Computed values

Q: What does r2SCAN on r2SCAN+rVV10 geometries give for a surface O atom (bonded to Zn, and to Hf of the adsorbate; accepting an H bond from O; 0.6 Å above the adsorbate-free surface's top heavy atom) beside intact adsorbed HfCl4 on hydroxylated wurtzite ZnO(0001), with 5.6 bridging OH per nm² (coverage 0.92 per nm²) (remark: the slab has an unscreened polarization field; a bond of the surface opens)?
A: The Bader charge of O (ground state) is -1.17 e and the Bader charge of O (with the core hole, counting its charge) is -0.72 e.

Q: What does r2SCAN on r2SCAN+rVV10 geometries give for a surface O atom (bonded to 2 Zr, and to Hf of the adsorbate; 0.7 Å below the adsorbate-free surface's top heavy atom; one of 2 alike) beside the adsorbed product of the step O-H* + Hf(NMe2)4 → O-Hf(NMe2)3* + HNMe2 on hydroxylated m-ZrO2(001) at a bridging OH coverage of 7.5 nm⁻² (coverage 0.93 per nm²) (remark: the product may have lower forms)?
A: The Bader charge of O (ground state) is -1.32 e, the Bader charge of O (with the core hole, counting its charge) is -0.81 e and the range of the initial-state O 1s shifts over the like atoms (highest less lowest) is 0.33 eV.

Task: estimate the r²SCAN result for a silicon-for-germanium substitution paired with a silicon-for-germanium substitution in quartz-type GeO2 (charge 0, atom: O with 2 Si at 1.62 to 1.63 Å, 1.6 Å from the defect).
Answer: Bader charge of O (ground state) -1.62 e and change in the Bader charge of O (from the perfect crystal) -0.36 e

Q: What does r²SCAN give for an aluminum-for-lanthanum substitution paired with a strontium-for-lanthanum substitution in A-type La2O3 (charge -1)?
A: The Bader charge of O (one atom 1.3 Å from the defect's centre) is -1.50 e, the Bader charge of O (one atom 1.7 Å from the defect's centre) is -1.54 e, the Bader charge of O (mean over 2 atoms 2.9 Å from the defect's centre) is -1.53 e, the Bader charge of O (mean over 2 atoms 3.0 Å from the defect's centre) is -1.38 e, the Bader charge of La (mean over 2 atoms 3.2 Å from the defect's centre) is 2.08 e and the Bader charge of O (mean over 2 atoms 3.4 Å from the defect's centre) is -1.44 e.

Task: estimate the r2SCAN on r2SCAN+rVV10 geometries result for an O atom (in O3; bonded to 2 O) of reacted O3 (turned into CH3O3 (with CH3 from the slab, on Si)) on amorphous SiO2 (OSiMe3: 2.1 nm⁻², OH: 2.1 nm⁻²) (coverage 0.69 per nm²) (remark: one small patch, and a learned potential made the glass; the surface is metastable, as it has a lower form; other products may be lower).
Answer: Bader charge of O (ground state) -0.06 e

Q: What does r²SCAN give for Hf on Al's site next to a vacancy of O in alpha-Al2O3 (R-3c) (charge -3, atom: O with 2 Al at 1.74 to 1.80 Å and 1 Hf at 2.17 Å, 2.2 Å from the defect)?
A: The Bader charge of O (ground state) is -1.61 e and the change in the Bader charge of O (from the perfect crystal) is 0.06 e.

Task: estimate the r2SCAN on r2SCAN+rVV10 geometries result for an O atom (in O3Ru; bonded to Ru, and to P of the surface) of reacted RuO4 (split into O3Ru (on In and P) and O (on In and P)) on pristine InP(110) (coverage 0.68 per nm²) (remark: other products may be lower).
Answer: Bader charge of O (ground state) -1.28 e, Bader charge of O (with the core hole, counting its charge) -0.79 e and adsorbate's gain of Bader electrons with the core hole (which overstates the charge transfer) 0.48

Q: What does r2SCAN on r2SCAN+rVV10 geometries give for a surface O atom (bonded to Si, and to Zr of the adsorbate; 0.1 Å above the adsorbate-free surface's top heavy atom) beside reacted ZrCp(NMe2)3 (turned into C11H24N3Zr (with H from the slab, on O)) on OH/H-terminated Si0.5Ge0.5(100) (OH on Si and H on Ge of each dimer, alternating sides along the row) (coverage 0.82 per nm²) (remark: one random arrangement of the alloy; other products may be lower)?
A: The Bader charge of O (ground state) is -1.50 e and the Bader charge of O (with the core hole, counting its charge) is -0.90 e.